HSEsol gives neutral interstitial S in La₆NSe₃S₂ [C2/m] (36-atom supercell) a DOS within ~0.4 eV of EF of 0.307 states/eV per atom.
DFT-HSE06 predicts that the (110) surface of La₄YCu₅ [P4/mmm] (slab thickness = 5.0 Å) has a DOS within ~0.2 eV of EF of 0.884 states/eV per atom.
HSE03 gives the (0001) surface of MgCoO₃ [R3̄] (slab thickness = 9.0 Å) a CBM depth below vacuum of 6.9 eV.
DFT-HSE06 gives a neutral Se antisite on the Pb site (site 5 of 5) in ordered PbSe₀.₇₅Te₀.₂₅ [C2/m] (32-atom supercell) a calculated width of the largest electronic gap close to EF of 0.739 eV and a calculated electronic gap between occupied and empty levels of 0.739 eV.
optB88-vdW predicts that Ge replacing Al (site 4 of 4) in ordered Ga₀.₅Al₀.₅As₀.₁₂₅Sb₀.₈₇₅ [Cm] (substitution level 1/12) (remark: doubtful: it includes the strain energy of another functional's geometry) has a substitutional energy of 1.2 eV.
MACE-MPA-0 (machine-learned potential) predicts that ordered In₀.₈Ga₀.₂P₀.₈As₀.₂ [Imm2] has a VRH shear modulus G of 28.31 GPa, a Young's modulus (Voigt–Reuss–Hill average) of 74.25 GPa, a Poisson's ratio from the Hill-averaged bulk and shear moduli of 0.312, a Vickers hardness (empirical model) of 4.274 GPa, a speed of sound (longitudinal, polycrystalline) of 4.721 km s⁻¹ and a polycrystalline shear wave velocity of 2.470 km s⁻¹.
PET-OMat-S (machine-learned potential) predicts that FeCo4Ga5 [P4/mmm] has a volume of 12 Å³/atom.
DFT-r2SCAN predicts that a neutral As interstitial in B6P3AsSb2 [Cm] (36-atom cell) has a calculated width of the largest electronic gap close to EF of 0.208 eV and a calculated electronic gap between occupied and empty levels of 0.000 eV.
DFT-PBEsol predicts that the (100) surface of MgGa₂SiN₄ [I4̄2m] (slab thickness = 6.8 Å) (remark: doubtful) has a vacuum work function of 5.9 eV.
DFT-r2SCAN gives Au replacing Cu in Ni₄Cu₄Zn [I4/mmm] (substitution level 1/12) a DOS within ~0.4 eV of EF of 0.953 states/eV per atom.
Measurements on GaTe (C2/m) find an ionisation energy of 4.95 eV. HSE06+D3 gives a free-standing 2D crystal of GaTe [R3̄m] (2-layer stack) a valence band maximum below the vacuum level of 5.3 eV.
TM gives the (010) surface of ordered Ga₀.₈Al₀.₂As₀.₂Sb₀.₈ [Cm] (slab thickness = 8.5 Å) (remark: doubtful: it includes the strain energy of another functional's geometry) a surface energy of 0.6 J m-2.